YPtAl<sub>2</sub> intermetallic (#63), (010) surface plane, terminated by Y over 2 Al by r2SCAN meta-GGA → surface relaxation Δz of the outer Y atoms (relative to the slab center, outward positive) -0.13 angstrom
cubic BiAuCa (110) surface, terminated by a half layer of BiAuCa over BiAuCa by r²SCAN+rVV10 → surface relaxation Δz of the outer Ca atoms (relative to the slab center, outward positive) -0.53 angstrom, surface relaxation Δz of the outer Au atoms (relative to the slab center, outward positive) 0.04 angstrom, surface relaxation Δz of the outer Bi atoms (relative to the slab center, outward positive) 0.38 angstrom
Mg2HgCdS4 (I-42m), (102) surface, ending in Mg2HgCdS4 over Mg2HgCdS4 by r2SCAN meta-GGA → surface relaxation Δz of the outer S atoms (relative to the slab center, outward positive) 0.13 angstrom, surface relaxation Δz of the outer Mg atoms (relative to the slab center, outward positive) -0.43 angstrom, surface relaxation Δz of the outer Cd atoms (relative to the slab center, outward positive) -0.42 angstrom, surface relaxation Δz of the outer Hg atoms (relative to the slab center, outward positive) -0.44 angstrom
K<sub>2</sub>In<sub>2</sub>B<sub>2</sub>P<sub>4</sub>O<sub>18</sub>H<sub>2</sub> (001) surface (#2), terminated by O over K by r2SCAN meta-GGA → surface relaxation Δz of the outer O atoms (relative to the slab center, outward positive) 0.06 angstrom
yttrium platinum selenide (Y<sub>6</sub>PtSe<sub>5</sub>) (#12), (131) surface plane, terminated by Y<sub>6</sub>PtSe<sub>5</sub> over Y<sub>6</sub>PtSe<sub>5</sub> by r2SCAN meta-GGA → surface relaxation Δz of the outer Pt atoms (relative to the slab center, outward positive) -0.08 angstrom
Al<sub>2</sub>MgCa<sub>2</sub>Si<sub>3</sub>O<sub>12</sub> (100) surface (#2), terminated by 2 O over MgAlO<sub>2</sub> by r2SCAN meta-GGA → surface relaxation Δz of the outer O atoms (relative to the slab center, outward positive) 0.03 angstrom
TmCoSn (Pnma), (001) surface, ending in Tm over Sn by r2SCAN meta-GGA → surface relaxation Δz of the outer Tm atoms (relative to the slab center, outward positive) -0.30 angstrom
C<sub>11</sub>H<sub>16</sub>NO<sub>5</sub>P (001) surface (#4), terminated by H over H and 2 C by r²SCAN+rVV10 → surface relaxation Δz of the outer H atoms (relative to the slab center, outward positive) 0.11 angstrom
manganese tin vanadium fluoride (MnSnVF<sub>6</sub>) (#163), (10-12) surface plane, terminated by 2 F over 2 F and MnV by r²SCAN+U → surface relaxation Δz of the outer F atoms (relative to the slab center, outward positive) -0.18 angstrom
rubidium antimonide (RbSb<sub>2</sub>) (#12), (001) surface plane, terminated by Sb over Rb by r²SCAN+rVV10 → surface relaxation Δz of the outer Sb atoms (relative to the slab center, outward positive) 0.11 angstrom
Ge<sub>2</sub>SeS (001) surface (#11), terminated by Ge over S by r²SCAN+rVV10 → surface relaxation Δz of the outer Ge atoms (relative to the slab center, outward positive) -0.05 angstrom
Gd<sub>2</sub>Si<sub>2</sub>O<sub>7</sub> (10-1) surface (#14), terminated by O over O, O and O by r2SCAN meta-GGA → surface relaxation Δz of the outer O atoms (relative to the slab center, outward positive) 0.04 angstrom